[LAK on r2SCAN geometries] amorphous In-Ga-O with In:Ga = 2:1, Ga atom (bonded to 5 O; 3.62 Å from the defect) at interstitial H (charge -1; as H on metal; nearest metals Ga at 1.6 Å, In at 2.5 Å, In at 2.8 Å, In at 3.0 Å and Ga at 3.2 Å) (remark: such values missed their lab check; a learned potential made the glass; usually not the lowest form at this charge; the sign means little, as η is near 1): ⁷¹Ga quadrupolar coupling constant C_Q = -14.7 MHz
[ωB97M-V/SMD//B3LYP-D4] wet chemical oxidation of the Si-Ge bond in SiGe (cluster model Si(GeH₃)₃-GeH₃) by aqueous H₂SO₅, microsolvated by 3 additional waters, 1 M etchant with its components preassociated, oxidation in a single step (remark: this method missed its lab check; probably too high, as this functional overestimates saddles with a long O-O bond): electronic energy of the transition state relative to the separated reactants (Si-O forms, Ge-O forms, Si-Ge breaks, O-O breaks and 2 H transfers) = 92.7 kJ/mol
[rev-vdW-DF2//r2SCAN+rVV10] PdCl₂(s) in Pnnm, etch reaction PdCl2(s) + CH3OH(g) → PdCl(OCH3)(g) + HCl(g) (remark: only r2SCAN+rVV10 has a lab check's verdict): ΔE_overall per atom removed = 3.13 eV
[r²SCAN] diamond cubic Si, nitrogen–germanium complex (N(Si)–Ge(Si)), total magnetic moment 0 μB for q = +1 and 1 μB for q = 0 (remark: the carrier changes its orbital on the way; such barriers missed their lab check, and real ones can be far lower): height of the crossing point above the initial-state minimum in the configuration coordinate diagram, hole capture at q = 0 = 0.05 eV
[r²SCAN] interstitial O close to the interfaces between SiO₂ and both polar basal faces of 4H-SiC (model 3), 5.6 Å into the 4H-SiC from interface 1, the Si face, (0001), of 4H-SiC against SiO2, bonded to 1 C + 2 Si at charge +2, bonded to 4 Si at charge -2, Fermi level at the VBM of 4H-SiC, against O2 molecules (remark: one site in one model; not checked against measurements): E^f (q = 0) = 0.94 eV
[GGA-PBEsol] hydroxylated α-Al₂O₃(0001) surface with 15.3 bridging OH groups per nm², band of the rock of CH2 bonded to C and Si (mixed with the rock of CH3 bonded to C; rock of CH2 bonded to two C; the higher in wavenumber of 2 such; one mode per cell) at the reacting site after the step O-H* + Si(nPr)Cl3 → O-Si(nPr)Cl2* + HCl, supercell cross-section 1.4 nm² (remark: not checked against measurements; the product may have lower forms; rough, from few k-points): IIR per cell (in-plane, x + y) = 25 km/mol
[transition-state theory on r2SCAN+rVV10] hydroxylated α-cristobalite SiO₂(101) (single silanols, 4.9 OH/nm²), reaction B-O-H* + InMe3 → B-O-InMe2* + CH4 (next cycle's ligand exchange; following O-H* + BCl3 → O-BCl2* + HCl and then O-BCl2* + H2O → O-BCl(OH)* + HCl and then O-BCl(OH)* + H2O → O-B(OH)2* + HCl; the grafted B is bonded to one O of the surface), slab area 1.63 nm² per cell (remark: this method missed its lab check on barriers): log_10 k(300 °C) for barrier crossing by the adsorbed reactant (k in s⁻¹) = 7.8, log_10 k(400 °C) for barrier crossing by the adsorbed reactant (k in s⁻¹) = 8.5
[ωB97X-D3(BJ)] IrCl(CO)₃ + Si₂H₆ → IrH(CO)₃ + SiH₃SiH₂Cl TS (ligand exchange, gas phase), singlet PES, step 1/2: magnitude of the imaginary wavenumber = 156 1/cm, additional inter-reactant Ir–Si bond distance = 2.68 Å, Mayer bond order of the additional Ir–Si bond between the two reactants = 0.28, Hirshfeld partial charge summed over the first reactant's atoms = 0.04 e